With r2SCAN, we obtain for Na_Ba (site 3 of 3) in Ba5 Nb4 O15 (P-3m1) (1 in every 5 substituted) a substitution energy of 5.62 eV.
Calculations on Ge substituting for Bi (6-fold site) in laitakarite (Bi4Se3) (R-3m) (1 in 16) with r2SCAN-L (remark: doubtful: it includes the strain energy of another functional's geometry) yield a substitution energy of 0.47 eV.
Calculations on Al_Si (site 1 of 2) in keatite (silicon(IV) oxide) (P4₃2₁2) (1 in every 12 substituted) with HSE06 (remark: doubtful: it includes the strain energy of another functional's geometry) yield a substitution energy of 3.42 eV.
Calculations on Hg_Ga in B2 Ga1 In1 Nb4 (P-6m2) (1 in every 4 substituted) with vdW-DF-cx (remark: doubtful: it includes the strain energy of another functional's geometry) yield a substitution energy of 0.31 eV.
With PET-OMat-S (machine-learned potential), we obtain for Cr_Ti in NiAs-type titanium(II) selenide (1 in every 18 substituted) a substitution energy of 1.78 eV.
With PBEsol, we obtain for In_Zn (next to 4 Hf, 4 Y and 3 Zn) in Hf3 Y2 Zn2 (R3m) (1 in every 8 substituted) a substitution energy of 0.03 eV.
With PBEsol, we obtain for N_C in C1 Y5 (R-3m) (1 in every 4 substituted) a substitution energy of -2.80 eV.
With PET-OMat-S (machine-learned potential), we obtain for Cu_Co in Co1 Rh1 Ta4 (P4/mcc) (1 in every 4 substituted) a substitution energy of 1.04 eV.
With PBEsol, we obtain for S_P in As1 Hf1 P1 Zr1 (P-6m2) (1 in every 8 substituted) a substitution energy of -0.23 eV.
Calculations on N_B in B2 Pt3 (R-3c) (1 in every 16 substituted) with r2SCAN yield a substitution energy of 4.13 eV.
With PBEsol, we obtain for As_Si in wurtzite-stannite copper zinc silicon selenide (1 in every 4 substituted) (remark: doubtful) a substitution energy of 1.65 eV.
Calculations on Pt_Si in B20 ruthenium monosilicide (1 in every 16 substituted) with PBEsol yield a substitution energy of 3.01 eV.
Calculations on Zr_Y (next to 2 Au and 4 Se) in Au1 Se4 Y5 (I4/m) (1 in every 20 substituted) with r2SCAN yield a substitution energy of 1.23 eV.
With TM, we obtain for Cd_Cu in Au1 Cu2 La2 (P4/mbm) (1 in every 12 substituted) (remark: doubtful: it includes the strain energy of another functional's geometry) a substitution energy of 0.20 eV.
With PBEsol, we obtain for Lu_Y in Co4 Hf1 Y1 (F-43m) (1 in every 4 substituted) a substitution energy of -0.40 eV.
With HSE06, we obtain for Ge_In (site 1 of 2) in Al2 Ga1 In3 Sb6 (P2) (1 in every 6 substituted) (remark: doubtful: it includes the strain energy of another functional's geometry) a substitution energy of 1.29 eV.